Simulation summary

compound & symmetry & case & functional & result & lab value \\
\hline
ScTi3C4 & Pm-3m & - & r²SCAN & net magnetic moment μ 0.00 μ_B/atom & - \\
Na2MgSiS4 & Pmn2_1 & - & PBEsol & mass per unit volume 2.00 g/cm³ & - \\
K4LiNb3O10 & Cm & - & r²SCAN & highest longitudinal piezoelectric stress constant 3.95 C m⁻²; maximum electromechanical coupling coefficient k_t² 68.9 %; maximum thickness-shear electromechanical coupling coefficient k² 87.6 %; maximum effective transverse piezoelectric coefficient e31,f 6.26 C m⁻²; max. harvester FoM e31,f²/ε 58.9 GPa & - \\
NiAuZn & P4mm & - & phonons alone in r2SCAN, at 300 K & r2SCAN electron mean free path at 300 K 16.1 nm & - \\
KAcSiTe4 & P2_1 & - & r2SCAN+rVV10 & net magnetic moment μ 0.00 μ_B/atom & - \\
Ti2W3Tc & P4/mmm & - & PBEsol & resistivity ρ at 300 K 8.1 μΩ·cm & - \\
Mn3Sb2 & P42/nmc & - & r2SCAN, averaged at 300 K & avg. mh* 1.05 m₀ & - \\
wurtzite ZnO & - & carriers: electrons & PBEsol, with HSE06's band energies & electron mobility along the highest-mobility axis (full matrix elements) 370 cm²/(V s); electron mobility perpendicular to the c axis in a tetragonal, trigonal or hexagonal crystal 370 cm²/(V s); n-type weighted mobility μn(md*/m0)^(3/2) 43 cm²/(V s); electron transport relaxation time τe 51 fs; abs(S) at ne = 10¹⁸ cm⁻³ (same model) 280 μV/K; acoustic-phonon resistivity share ρac/ρ for electrons (nearest 5%) 25 % & - \\
Cs2Ni3S4 & P6_3/mmc & - & r2SCAN+rVV10 & mass per unit volume 4.33 g/cm³; energy relative to competing phases -96 meV per atom; atomisation energy per atom 4.08 eV/atom & - \\
sulvanite-type Cu3TaSe4 & P-43m & temperature: 300, bands: hse06, doping: 19 & Boltzmann transport at a constant relaxation time (r2SCAN's bands fitted to HSE06's, without spin-orbit coupling) & Seebeck coefficient at 300 K and an electron concentration of 10¹⁹ cm⁻³ in the constant relaxation time approximation -416 μV/K; conductivity mass of electrons (n = 10¹⁹ cm⁻³, T = 300 K) 1.05 m₀; n-type complexity factor Nv*K* at 300 K and n = 10¹⁹ cm⁻³ 3.8; doping-optimized n-type power factor at 300 K for a 10 fs scattering time 15.5 μW/(cm K²); peak thermoelectric power factor (PF) for electrons along the most favorable axis at 300 K with a constant relaxation time of 10 fs 15.5 μW/(cm K²); n-type power factor anisotropy at 300 K (best-axis peak over worst-axis value at the same doping) 1.0 & - \\
Sb2O3 & Pccn & - & the Bethe-Salpeter equation (on r2SCAN's bands) & S1 exciton binding energy (BSE) 0.209 eV; energy difference ΔE between the first non-dark singlet state and the lowest singlet state 0.000 meV; E(S1) − E(T1) 56.9 meV & - \\
chalcopyrite CuGaTe2 & I-42d & - & r²SCAN & mass per unit volume 5.90 g/cm³; energy relative to competing phases -36 meV per atom; atomisation energy per atom 3.16 eV/atom & density 5.99 g/cm³ (chalcopyrite), cohesive energy 3.239 eV per atom (heat of atomization) \\
LiCaAl6 & Fm-3m & - & r²SCAN & formation energy per atom -0.08 eV/atom & - \\
DyPd2Ga & Fm-3m & - & r²SCAN & volume 17.7 A^3/atom & - \\
Na3Sc(BO3)2 & P-1 & - & HSE06 & computed direct band gap 5.49 eV & - \\
Li2PdF4 & C2/m & - & HSE06 & computed direct band gap 2.99 eV & - \\